Simulation summary

Q: What does PBE0-D3(BJ)/SMD//B3LYP-D4 give for the reaction of the F⁻ anion with Zr(OH)3–OZr(OH)3 (model compound for ZrO2) that cleaves the Zr–O linkage in water (4 extra explicit H2O, [etchant] = 1 M, incoming ligand coordinates to the metal first) (remark: this method missed its lab check; the change with temperature is unreliable; the metal has fewer neighbors than in many solids, so may react far more easily than its film; the metal may hold too few waters; ωB97M-V's barriers on metals are below measured ones; forms with a further bridge, which can be much lower, were left out)?
A: The log₁₀(k_TST/s⁻¹) per bond (80 °C, [etchant] = 1 M) is 5.1.

Q: What does ωB97M-V/C-PCM//B3LYP-D4 give for the aqueous cleavage of the Si-H bond of SiH-H on an edge of a ten-atom cage cut from silicon and capped with H, as on a (100) face (a cluster model of silicon) by F⁻ with NH4⁺ (3 further explicit waters, etchant at 1 mol/L, its parts already together, direct path with no adduct) (remark: this method missed its lab check; the change with temperature is unreliable; a lower path may exist)?
A: The common logarithm of the transition-state theory (TST) rate per bond per second with 1 molar pre-associated etchant at 80 °C is -3.5.

Q: What does LC-ωPBE-D3(BJ)/SMD//B3LYP-D4 give for the scission of the Si-N bond of Si(NHSiH3)2(NH2)-NH2 (a Si3N4 model cluster) by H2PO4⁻ in aqueous solution (3 added explicit waters, c(etchant) = 1 mol/L, along the associative path) (remark: this method missed its lab check; the change with temperature is unreliable; ωB97M-V's Si-N barriers are far below those from measured etch rates)?
A: The log₁₀(k_TST/s⁻¹) per bond (80 °C, [etchant] = 1 M) is 7.5 and the log₁₀(k_TST/s⁻¹) per bond (160 °C, [etchant] = 1 M) is 6.7.

Task: estimate the ωB97M-V/C-PCM//B3LYP-D4 result for Al–P bond cleavage in Al(OH)2(H2O)-PH2 (a cluster model of AlP) by HF in aqueous solution (3 extra explicit H2O, [etchant] = 1 M, incoming ligand coordinates to the metal first) (remark: this method missed its lab check; the change with temperature is unreliable; the metal has fewer neighbors than in many solids, so may react far more easily than its film; the metal may hold too few waters; ωB97M-V's barriers on metals are below measured ones).
Answer: log₁₀(k_TST/s⁻¹) per bond (80 °C, [etchant] = 1 M) 6.6

Task: estimate the LC-ωPBE-D3(BJ)/SMD//B3LYP-D4 result for the aqueous cleavage of the Si-N bond of Si(OH)2-NH in the ring Si(OH)2NH(SiH2NH) (a cluster model of silicon nitride) by HF (3 further explicit waters, etchant at 1 mol/L, direct path with no adduct) (remark: this method missed its lab check; the change with temperature is unreliable; ωB97M-V's Si-N barriers are far below those from measured etch rates).
Answer: log₁₀(k_TST/s⁻¹) per bond (80 °C, [etchant] = 1 M) 7.7

Q: What does DLPNO-CCSD(T)/CBS//B3LYP-D4 plus ωB97M-V/SMD solvation give for HF-induced Si–H bond breaking in the silicon model cluster Si(SiH3)3–H in water (2 added explicit waters, c(etchant) = 1 mol/L, along the associative path) (remark: this method missed its lab check; the change with temperature is unreliable)?
A: The log₁₀(k_TST/s⁻¹) per bond (80 °C, [etchant] = 1 M) is -10.7.

Task: estimate the DLPNO-CCSD(T)/CBS//B3LYP-D4 plus ωB97M-V/SMD solvation result for the Si-Si bond of the silicon cluster model SiH3-SiH3 undergoing oxidation by HO2⁻ in aqueous solution (stepwise oxidative pathway, 1 M etchant, 2 added explicit waters) (remark: this method missed its lab check; the change with temperature is unreliable).
Answer: log₁₀(k_TST/s⁻¹) per bond (80 °C, [etchant] = 1 M) 4.3

Task: estimate the PBE0-D3(BJ)/SMD//B3LYP-D4 result for H3O⁺-assisted cleavage of the Sn–N bond in SnF3-NHSn(OH)3 (a model cluster for the oxidized tin nitride surface) by HF in water (reactants plus 3 explicit H2O, preformed etchant complex conc. 1 M, incoming group attaches to the metal first) (remark: this method missed its lab check; the change with temperature is unreliable; the metal has fewer neighbors than in many solids, so may react far more easily than its film; the metal may hold too few waters; ωB97M-V's barriers on metals are below measured ones; forms with a further bridge, which can be much lower, were left out).
Answer: common logarithm of the transition-state theory (TST) rate per bond per second with 1 molar pre-associated etchant at 80 °C -1.6

Q: What does LC-ωPBE-D3(BJ)/SMD//B3LYP-D4 give for the aqueous cleavage of the Ge-Si bond of GeH2(SiH3)-SiH3 (a cluster model of SiGe) by OH⁻ (2 further explicit waters, etchant at 1 mol/L, direct path with no adduct) (remark: this method missed its lab check; the change with temperature is unreliable; ωB97M-V's barriers for Ge and SiGe are far above those from measured etch rates)?
A: The log₁₀(k_TST/s⁻¹) per bond (80 °C, [etchant] = 1 M) is -5.2.

Q: What does r2SCAN-D4/SMD//B3LYP-D4 give for the wet-etch reaction in which liquid water breaks the Si-Si bond of silicon modeled as a Si(OH)3-Si(SiH3)3 cluster (associative pathway in pure water, 3 extra explicit H2O) (remark: this method missed its lab check; the change with temperature is unreliable)?
A: The base-10 logarithm of the per-bond Eyring rate (s⁻¹) in neat water at 80 °C is 2.7 and the base-10 logarithm of the per-bond Eyring rate (s⁻¹) in neat water at 160 °C is 3.1.

Q: What does r2SCAN-D4/SMD//B3LYP-D4 give for reaction of Sn(OH)3-OIn(OH)2(H2O) with H3PO4 in water breaking the Sn-O bond (cluster model of an In, Ga, Zn or Sn oxide such as IGZO or ITO) (3 extra explicit H2O, [etchant] = 1 M, incoming ligand coordinates to the metal first) (remark: this method missed its lab check; the change with temperature is unreliable; the metal has fewer neighbors than in many solids, so may react far more easily than its film; the metal may hold too few waters; ωB97M-V's barriers on metals are below measured ones; forms with a further bridge, which can be much lower, were left out)?
A: The log₁₀(k_TST/s⁻¹) per bond (80 °C, [etchant] = 1 M) is 3.7 and the log₁₀(k_TST/s⁻¹) per bond (160 °C, [etchant] = 1 M) is 5.3.

Task: estimate the LC-ωPBE-D3(BJ)/SMD//B3LYP-D4 result for wet-chemical oxidation of the Ge–Ge bond in the germanium model GeH2(GeH3)-GeH3 with aqueous H2O2 as the oxidant ([etchant] = 1 mol/L, no additional explicit waters, single-step oxidation) (remark: this method missed its lab check; the change with temperature is unreliable; a closed shell was kept, though an open one is lower; B3LYP-D4 and ωB97M-V disagree, so the saddle may be misplaced; ωB97M-V's barriers for Ge and SiGe are far above those from measured etch rates).
Answer: log₁₀(k_TST/s⁻¹) per bond (80 °C, [etchant] = 1 M) -20.9

Task: estimate the ωB97M-V/SMD//B3LYP-D4 result for H3PO4 cleavage of the Ti-N bond in Ti(NH2)3-NHTi(NH2)3, a cluster model of N-rich Ti nitride, in aqueous solution (3 extra explicit H2O, [etchant] = 1 M, incoming ligand coordinates to the metal first) (remark: this method missed its lab check; the change with temperature is unreliable; the metal has fewer neighbors than in many solids, so may react far more easily than its film; the metal may hold too few waters; ωB97M-V's barriers on metals are below measured ones; forms with a further bridge, which can be much lower, were left out).
Answer: log₁₀(k_TST/s⁻¹) per bond (80 °C, [etchant] = 1 M) 4.4 and log₁₀(k_TST/s⁻¹) per bond (160 °C, [etchant] = 1 M) 6.0

Q: What does r2SCAN-D4/SMD//B3LYP-D4 give for the aqueous cleavage of the Si-O bond of Si(OH)3-OPO(OH)2 (a cluster model of phosphosilicate glass) by HF with HCl (associative mechanism, 3 additional explicit waters, preformed etchant complex at 1 mol/L) (remark: this method missed its lab check; the change with temperature is unreliable)?
A: The common logarithm of the transition-state theory (TST) rate per bond per second with 1 molar pre-associated etchant at 80 °C is 6.9.

Task: estimate the PBE0-D3(BJ)/SMD//B3LYP-D4 result for the B-O bond-breaking reaction in wet etching of borosilicate glass (modeled as a B(OH)F-OSi(OH)3 cluster) by aqueous H2F3⁻ (3 added explicit waters, c(etchant) = 1 mol/L, along the associative path) (remark: this method missed its lab check; the change with temperature is unreliable; rough, as its top isn't a saddle).
Answer: log₁₀(k_TST/s⁻¹) per bond (80 °C, [etchant] = 1 M) 6.8

Task: estimate the ωB97M-V/C-PCM//B3LYP-D4 result for Ti–O bond cleavage in Ti(OH)3-OTi(OH)3 (a cluster model of TiO2) by HF in aqueous solution (2 extra explicit H2O, [etchant] = 1 M, incoming ligand coordinates to the metal first) (remark: this method missed its lab check; the change with temperature is unreliable; the metal has fewer neighbors than in many solids, so may react far more easily than its film; the metal may hold too few waters; ωB97M-V's barriers on metals are below measured ones; forms with a further bridge, which can be much lower, were left out).
Answer: log₁₀(k_TST/s⁻¹) per bond (80 °C, [etchant] = 1 M) 3.4

Task: estimate the PBE0-D3(BJ)/SMD//B3LYP-D4 result for Si-Si bond oxidation in an aqueous medium with HO2⁻ as the oxidant (silicon represented by a SiF3-SiH2OH cluster) (stepwise oxidative pathway, 1 M etchant, 3 added explicit waters) (remark: this method missed its lab check; the change with temperature is unreliable).
Answer: log₁₀(k_TST/s⁻¹) per bond (80 °C, [etchant] = 1 M) 5.0

Q: What does ωB97M-V/C-PCM//B3LYP-D4 give for the aqueous cleavage of the Al-N bond of Al(NH2)2(NH3)-NHAl(NH2)2(NH3) (a cluster model of AlN) by HF (3 further explicit waters, etchant at 1 mol/L, a path on which the metal first binds the new group) (remark: this method missed its lab check; the change with temperature is unreliable; the metal has fewer neighbors than in many solids, so may react far more easily than its film; the metal may hold too few waters; ωB97M-V's barriers on metals are below measured ones; forms with a further bridge, which can be much lower, were left out)?
A: The log₁₀(k_TST/s⁻¹) per bond (80 °C, [etchant] = 1 M) is 5.1.

Task: estimate the ωB97M-V/C-PCM//B3LYP-D4 result for Hf–O bond cleavage in Hf(OH)3-OHf(OH)3 (a cluster model of HfO2) by HF in aqueous solution (1 further explicit water, 1 mol/L etchant, metal-first pathway (the new group binds the metal first)) (remark: this method missed its lab check; the change with temperature is unreliable; the metal has fewer neighbors than in many solids, so may react far more easily than its film; the metal may hold too few waters; ωB97M-V's barriers on metals are below measured ones; forms with a further bridge, which can be much lower, were left out).
Answer: log₁₀(k_TST/s⁻¹) per bond (80 °C, [etchant] = 1 M) 1.2

Task: estimate the ωB97M-V/C-PCM//B3LYP-D4 result for the aqueous cleavage of the Ga-O bond of Ga(OH)2(H2O)-OSi(OH)3 (a cluster model of a silicate of Ga) by acid hydrolysis with H3O⁺ (3 further explicit waters, etchant at 1 mol/L, hydrolysis) (remark: this method missed its lab check; the change with temperature is unreliable; the metal has fewer neighbors than in many solids, so may react far more easily than its film; the metal may hold too few waters; ωB97M-V's barriers on metals are below measured ones; forms with a further bridge, which can be much lower, were left out).
Answer: log₁₀(k_TST/s⁻¹) per bond (80 °C, [etchant] = 1 M) 6.1

Task: estimate the PBE0-D3(BJ)/SMD//B3LYP-D4 result for the aqueous cleavage of the Si-O bond of Si-OH at a corner of the cage Si4O6, whose other corners bear H (a cluster model of SiO2) by OH⁻ (3 added explicit waters, c(etchant) = 1 mol/L, along the associative path) (remark: this method missed its lab check; the change with temperature is unreliable).
Answer: log₁₀(k_TST/s⁻¹) per bond (80 °C, [etchant] = 1 M) 3.3

Task: estimate the LC-ωPBE-D3(BJ)/SMD//B3LYP-D4 result for the aqueous cleavage of the Si-N bond of Si(OSiH3)2(NH2)-NHSiH3 (a cluster model of silicon oxynitride) by HO2⁻ (keeping its O-O bond) (3 added explicit waters, c(etchant) = 1 mol/L, along the associative path) (remark: this method missed its lab check; the change with temperature is unreliable; probably overstates the barrier, as another protonated group would leave first; ωB97M-V's Si-N barriers are far below those from measured etch rates).
Answer: log₁₀(k_TST/s⁻¹) per bond (80 °C, [etchant] = 1 M) 4.6

Task: estimate the r2SCAN-D4/SMD//B3LYP-D4 result for YCl2(H2O)–OY(OH)2(H2O) + H2O (aqueous Y–O cleavage, Y2O3 cluster model) (pure-water hydrolysis, 3 explicit water molecules added) (remark: this method missed its lab check; the change with temperature is unreliable; the metal has fewer neighbors than in many solids, so may react far more easily than its film; the metal may hold too few waters; ωB97M-V's barriers on metals are below measured ones; forms with a further bridge, which can be much lower, were left out).
Answer: base-10 logarithm of the per-bond Eyring rate (s⁻¹) in neat water at 80 °C 5.3 and base-10 logarithm of the per-bond Eyring rate (s⁻¹) in neat water at 160 °C 6.5

Q: What does PBE0-D3(BJ)/SMD//B3LYP-D4 give for breaking of the silicon-oxygen (Si-O) bond of Si(CH2CH2CF3)(OH)2-OSiH3, a cluster model of a low-k film or a silane monolayer, by H3PO4 in water (3 added explicit waters, c(etchant) = 1 mol/L, along the associative path) (remark: this method missed its lab check; the change with temperature is unreliable; a lower path may exist)?
A: The log₁₀(k_TST/s⁻¹) per bond (80 °C, [etchant] = 1 M) is -0.5 and the log₁₀(k_TST/s⁻¹) per bond (160 °C, [etchant] = 1 M) is -0.1.